HSE06 gives interstitial Cl in alpha-TeO2 (space group P41212) (remark: a lower state may be missing; this method missed its lab check) a maximum stable charge state, q_max of 1 e and a lowest charge state that is stable of -1 e.
PBE0-D3(BJ)//ωB97X-D3(BJ) gives the gas-phase ion-pair formation e⁻ + SiMe(NMe2)3 → SiMe(NMe2)2⁺ + NMe2⁻ + e⁻ (remark: not checked against measurements) a 0 K thermochemical limit for the reaction of 8.75 eV.
LAK on r2SCAN geometries predicts that hafnium-doped R3m InGaZnO4 with a dopant concentration of 3.1×10²¹ cm⁻³ (25% of the gallium sites) (ordered uncharged dopants in a crystal with separate gallium and zinc layers, r2SCAN-optimized lattice of the undoped material, spin-orbit effects ignored) (remark: not checked against measurements) has a band velocity renormalization v/v_undoped at the Fermi surface (corrected for Brillouin-zone folding) of 1.02, a spectral weight of the unfolded band at the Fermi surface of 94 %, a site-projected band weight on Hf (Fermi surface) of 2.0 % and a projection of the pristine host band onto the atom the dopant replaces, at the Fermi surface of 4.5 %.
ωB97M-V//ωB97X-D3(BJ) predicts that the gas-phase dissociative electron attachment e⁻ + BMe(OH) → B(OH) + CH3⁻ (remark: not checked against measurements) has a 0 K thermochemical limit for the reaction of 2.22 eV.
ωB97X-D3(BJ) gives gaseous AsH(tBu)⁻ (singlet, anion of: (tert-butyl)hydridoarsenic) a zero-point energy of 3.476 eV.
LAK with a full core hole on r2SCAN geometries predicts that an O atom (neighbours Ga at 1.85 Å (which has 5 O), In at 2.02 Å (6 O), In at 2.22 Å (6 O)) in amorphous In-Ga-O with In:Ga = 1:1 (non-defective cell, melt-quench realization 2, spectrum broadened by 1 eV, photon energies calibrated using the experimental ZnO peak) (remark: such values missed their lab check; a learned potential made the glass) has an O K-edge onset energy (σ = 0.25 Mb) of 531.45 eV, an O K-edge XAS centroid (528–548 eV) of 538.70 eV, a 1st peak energy in O K-XANES (of 5 peaks) of 532.8 eV, a photon energy of O K-edge absorption peak 2 of 5 of 534.6 eV, an O K-edge XANES peak position (peak 3 of 5) of 538.7 eV and an O K-edge XAS peak position (4th of 5 peaks) of 541.5 eV.
r2SCAN+rVV10 gives an isolated slab with 5 metal-atom layers built from bulk P21/c ZrO2 in the (-111) orientation (-3% in-plane biaxial strain, unpassivated) (remark: not checked against measurements) an effective coordination number in cation layer 1 from the surface, averaged over both faces of 5.9, an effective coordination number in cation layer 2 from the surface, averaged over both faces of 6.8 and an effective coordination number in cation layer 3 from the surface, averaged over both faces of 6.8.
binary-encounter-Bethe (BEB) theory on Hartree-Fock orbitals with an ωB97M-V threshold predicts that gaseous Ni(acac) (name: (acetylacetonato)nickel) (remark: not checked against measurements; Hartree-Fock's electronic state may differ from DFT's) has a maximum total electron-impact ionization cross section of 15.4 Å² and an electron energy at the ionization cross section maximum of 88 eV.
HSE06 (relaxed in HSE06) gives interstitial O2 in an amorphous In–Ga–Zn oxide with atomic ratio In:Ga:Zn = 2:1:2 (at a site next to a void, relaxing in charge state 0 to triplet O2 with one O not bonded to any metal and the other bonded to Zn at 2.32 Å, Fermi level at the CBM, relative to O2 gas) (remark: a learned potential made the glass; not checked against measurements, and a related check on crystals missed; without dispersion; one site in one model; includes a lasting rearrangement of the glass) a ΔE_f (charge -1) of 0.68 eV.
r2SCAN gives tetragonal (P42/nmc) Hf0.5Zr0.5O2 with Al on 6.25% of the cation sites and Ta on 6.25% of the cation sites (stress-free, one quasi-random Hf14Zr14Al2Ta2O64 cell) (remark: the same calculation in r2SCAN+rVV10 missed its lab check; the tetragonal cell is distorted, and is tetragonal only on average; functionals disagree widely) a ⟨ε^S⟩, static relative permittivity of 25.9, a smallest principal static relative permittivity, strain-clamped of 16.9, a middle principal static relative permittivity at fixed strain of 28.8 and an ε_max^S (static, largest principal value) of 32.0.
rev-vdW-DF2 on r2SCAN+rVV10 geometries gives single Sn adatom on a free-standing pristine 1H-WS2 monolayer (remark: not checked against measurements; assumes that the spin changes freely) a penetration barrier through the sheet from the landing site of 7.25 eV.
PBEsol on rescaled r2SCAN geometries gives a free-standing 1.07 nm thick (100) film of Cu (space group Fm-3m) (6 atomic layers, 300 K, current along [001]) (remark: not checked against measurements) a ballistic conductance per unit width of 14.1 G₀/nm, a ballistic electrical conductance divided by cross-section area of 1.02 ×10¹⁵ S/m², a ballistic conductance per area normalized to the bulk value of 0.913 and a relative conductivity σ/σ_bulk (constant-τ approximation, same τ for both) of 0.858.
transition-state theory on optB88-vdW//r2SCAN+rVV10 gives the reaction O-H* + Hf(OtBu)4 → O-Hf(OtBu)3* + tBuOH (Hf(OtBu)4 = tetrakis(tert-butoxo)hafnium) at a full inhibitor layer of trimethoxy(propyl)silane (bound by Si(nPr)(OMe)3 + H* → SiC5H13O2* + CH4O; 2.5 per nm²), less one molecule per cell, on amorphous HfO2 with 6.7×10¹⁴ OH/cm² (supercell area 1.19 nm², p_gas = 10 Pa) (remark: not checked against measurements; from a constrained structure, not a true saddle; one patch of a glass that a learned potential made; the top may be a constrained point on the way into the layer; with estimated vibrations) a log10 of the reverse rate constant in s⁻¹ at 250 °C of 8.8 and a log10 of the reaction probability per surface collision at 250 °C of -7.8.
r2SCAN gives an extra Zn atom in hydrogenated amorphous silicon carbonitride (SiCN:H) with 39% H (charge 0, mean over cells' lowest sites) (remark: not checked against measurements; the glass is a bond-switching model) a solution energy relative to bulk Zn of 0.72 eV and a solution energy with a gas-phase Zn atom as reference of -0.76 eV.
rev-vdW-DF2//r2SCAN+rVV10 gives the reaction HfCl4 → HfCl3* + Cl* at a full inhibitor layer of 2,2,6,6-tetramethyl-3,5-heptanedione (enol) (bound by Hthd → C11H19O2* + ½ H2; 1.3 per nm²), less one molecule per cell, on clean (110) surface of tungsten (slab cell with a surface area of 1.48 nm²) (remark: not checked against measurements) a saddle-point energy relative to the isolated reactants of -2.68 eV, a barrier height measured from the adsorbed state of 0.23 eV, a ΔE‡ shift of the TS level by the inhibitor (inhibited − uninhibited, best site on each) of -0.06 eV and a reaction energy with the products still adsorbed, referenced to the separated reactants of -2.79 eV.
r2SCAN gives an O atom (bonded to 2 In and 1 Ga; 2.98 Å from the defect) at an O vacancy holding two H (charge 0; as two H on metals; the missing O was bonded to 2 In, 1 Ga and 1 Zn; nearest metals Ga at 1.8 Å, In at 2.2 Å, In at 2.3 Å, Zn at 2.3 Å and In at 3.6 Å) in a-InGaZnO4 (cooling rate 270 K/ps) (remark: such values missed their lab check; a learned potential made the glass) a ¹⁷O NMR quadrupolar coupling parameter C_Q of 5.12 MHz and an electric-field-gradient (EFG) asymmetry η of 0.74.
RPBE on rescaled rev-vdW-DF2 geometries gives Al/Ni-terminated NiAl(110) with one Ni atom 4.2 Å below the surface replaced by S (remark: the same calculation in rev-vdW-DF2 missed its lab check on pure metals) a substitutional formation energy (S from H2S(g) − H2(g), Ni to ferromagnetic solid Ni) of 2.89 eV.
r2SCAN predicts that a carbon atom occupying an oxygen lattice site (CO) in β-gallium(III) oxide (charge +4, at a 4-fold site of Ga and a 3-fold site of O, C1 symmetry, local vibrational mode: the 2nd highest of 3 found about its light atoms) (remark: its lab check passed, but had no case like this; further local modes may be missing) has a change in harmonic wavenumber when the defect's carbon-12 atom is replaced by carbon-13 of -41.0 cm-1 and a harmonic isotopic shift on replacing ¹⁶O with ¹⁸O at a site 1.30 Å from the defect's C of -11.4 cm-1.
ωB97M-V/C-PCM//B3LYP-D4 predicts that Si–O bond cleavage in Si(OSiH3)2F-OSiH3 (a cluster model of SiO2) by HF2⁻ in aqueous solution (3 added explicit waters, c(etchant) = 1 mol/L, along the associative path) (remark: this method missed its lab check; the change with temperature is unreliable; B3LYP-D4 and ωB97M-V disagree, so the saddle may be misplaced) has a base-10 logarithm of the per-bond Eyring rate in s⁻¹ at 80 °C and an etchant concentration of 1 mol L⁻¹ of 2.7.
HSE06 on r2SCAN geometries gives a Ga atom (with a share of the trapped electrons; neighbours O at 1.84, 1.86 and 1.99 Å; nearest metal Ga at 2.47 Å; 1.64 Å from the defect) at an O vacancy (charge 0; the missing O was bonded to 3 Ga; nearest metals Ga at 1.6 Å, Ga at 1.6 Å, Ga at 2.4 Å, Ga at 3.2 Å and Zn at 3.4 Å) in amorphous In-Ga-Zn oxide (In:Ga:Zn = 1:2:1) (remark: such values missed their lab check; a learned potential made the glass) a C_Q(⁷¹Ga) of 24.3 MHz and an electric-field-gradient (EFG) asymmetry η of 0.50.
r2SCAN+rVV10 gives MoOCl4 adsorbed on amorphous Ta2O5 with 4.7×10¹⁴ OH/cm² (slab cell with a surface area of 1.27 nm²) (remark: not checked against measurements; includes a surface proton's move; one patch of a glass that a learned potential made; the slab has a lower form) a molecular adsorption energy (negative if bound) of -1.66 eV.
r2SCAN ΔSCF on r2SCAN+rVV10 geometries gives a C atom (in C2H6InO3; bonded to 3 H and In) of the adsorbed product of the step O-InMe2* + O3 → O-InMe(CH2-OOOH)* (earlier: InMe3 binds at O-H and loses Me as CH4) on silanol-terminated SiO2 (α-cristobalite, (101) face) with 4.9 single ≡Si–OH sites per nm² (areal coverage of 0.61 per square nanometer) (remark: not checked against measurements; the product may have lower forms) a chemical shift ΔE_b of the C 1s core level relative to C with 3 H and one In as bonded neighbours in an isolated In(CH3)3 molecule of 0.06 eV, an initial-state part of the C 1s shift (relative to C bonded to 3 H and In in gaseous InMe3) of 0.77 eV and a final-state (screening) part of the C 1s shift (relative to C bonded to 3 H and In in gaseous InMe3) of -0.71 eV.
r2SCAN predicts that an O atom (bonded to 3 In and 1 Zn; to 2 In and 2 Zn without the defect; 2.52 Å from the defect) at an O vacancy holding one H (charge -1; as H on metal; the missing O was bonded to 3 In and 1 Zn; nearest metals In at 1.8 Å, In at 2.0 Å, Zn at 2.1 Å, In at 3.2 Å and In at 3.4 Å) in amorphous In-Zn oxide (In:Zn = 2:1) (remark: not checked against measurements; a learned potential made the glass; it may ionize in a larger cell; metals trap two of the electrons, and in HSE06 such forms are almost never as stable as charge +1; includes a lasting rearrangement of the glass; without the cell's charged background, about 0.2 eV higher per unit of positive charge; with the core hole its sign may differ) has a ΔE_B(O 1s, initial state) with respect to the pristine-film O average of -0.08 eV and an initial-state chemical shift of the O 1s XPS binding energy from the same atom's defect-free value of 0.10 eV.
ωB97M-V/SMD//B3LYP-D4 predicts that the first transition state in the aqueous cleavage of the Si-F bond of Si(SiH3)3-F (a cluster model of silicon after a halogen's etch) by HO2⁻ (keeping its O-O bond) (3 further explicit waters, etchant at 1 mol/L, associative path; at this point: Si-O forms) has a Wiberg bond order (WBO) of the silicon–fluorine bond to the leaving group of 0.56, an IAO-derived charge of the silicon center of 0.53 e and an IAO charge on the leaving F of -0.61 e.
r2SCAN+rVV10 gives the reaction Al-N + H2 → Al-H + H-N of one molecule with one Al-N bond in amorphous phase of AlN (at one 2.06 Å bond picked as typical, with the attacked Al bonded to 4 N, and the leaving N to 5 Al at angles of 90°, 96°, 110° and 154° to the bond, before the molecule comes) (remark: a learned potential made the glass) a Bader effective charge of the Al being attacked of 2.39 e and a Bader effective charge of the departing N atom of -2.44 e.
r2SCAN predicts that an In atom (bonded to 6 O; 3.28 Å from the defect) at interstitial H (charge -1; as H on metal; nearest metals Zn at 1.7 Å, In at 1.9 Å, Zn at 2.5 Å, Zn at 3.2 Å and In at 3.3 Å) in amorphous In-Zn-O with In:Zn = 1:1 (remark: not checked against measurements; a learned potential made the glass; usually not the lowest form at this charge; without the cell's charged background, about 0.2 eV higher per unit of positive charge; with the core hole its sign may differ) has a ΔE_B(In 1s, initial state) with respect to the pristine-film In average of -0.20 eV and an initial-state chemical shift of the In 1s XPS binding energy from the same atom's defect-free value of -0.10 eV.
ωB97M-V/C-PCM//B3LYP-D4 predicts that the aqueous cleavage of the Ge-H bond of GeH(GeH3)2-H (a cluster model of germanium) by OH⁻ with N(CH3)4⁺ (3 further explicit waters, etchant at 1 mol/L, its parts already together, direct path with no adduct) (remark: this method missed its lab check; no saddle was found, so a constrained structure stands in for it) has a free energy of TS1 (forming Ge-O, breaking Ge-H) relative to isolated reactants at 25 °C of 125.0 kJ mol⁻¹.
r2SCAN gives an In atom (bonded to 5 O; 2.89 Å from the defect) at interstitial H (charge +1; as a hydroxyl; nearest metals Ga at 2.4 Å, Zn at 2.4 Å, Ga at 2.6 Å, In at 2.9 Å and Ga at 3.1 Å) in amorphous indium gallium zinc oxide with an atomic ratio of In:Ga:Zn = 1:3:6 (remark: such values missed their lab check, which had only other elements; a learned potential made the glass) a quadrupole coupling constant C_Q of ¹¹⁵In of 173 MHz and an electric-field-gradient (EFG) asymmetry η of 0.83.
RPBE//rev-vdW-DF2 gives the reaction CH3CH2C* → CH3CHC* + H* on N/Ti-terminated TiN(100) a forward barrier E_a,fwd, referenced to the adsorbed reactant of 0.93 eV.
scalar-relativistic LDA gives a pair of neutral Zn and Cd atoms in vacuum (head-on impact, CM-frame energies, lowest electronic state obtained) (remark: not checked against measurements) a distance of closest approach at 1 eV of 2.131 Å, a distance of closest approach at 3 eV of 1.909 Å, a distance of closest approach at 10 eV of 1.634 Å, a distance of closest approach at 30 eV of 1.379 Å, a distance of closest approach at 100 eV of 1.108 Å and a distance of closest approach at 300 eV of 0.864 Å.
LDA gives 4H hexagonal NdGaO3 (stress-free) (remark: not checked against measurements; the 4H hexagonal cell's phonons weren't tested) a total energy referenced to the perovskite polymorph of 559.0 meV per formula unit.
PBEsol on r2SCAN geometries gives W-site Sc at a (110) planar stacking fault (SF) in tetragonal tungsten disilicide (WSi2) (space group I4/mmm, No. 139) (R = 1/4[1-11]) (remark: not checked against measurements) an E_seg at the site nearest the fault plane, negative for binding of -0.447 eV.